DFT results

At the HSE06 hybrid DFT level, La2Si3O9 (P63/m, #176) shows a theoretical band gap of 6.09 eV.

At the HSE06 hybrid DFT level, ordered MgTe0.75Se0.25 (Pmn21, #31) shows a theoretical band gap of 3.27 eV.